crystal	space group	functional	result
Nb3Au2	I4/mmm	isotropic Eliashberg theory in r2SCAN	T_c obtained from the isotropic Eliashberg equations with the r²SCAN functional 1.1 K
SmSc(BO3)2(01-12) surface	R-3	DFT (r2SCAN)	E_surf 0.92 J/m²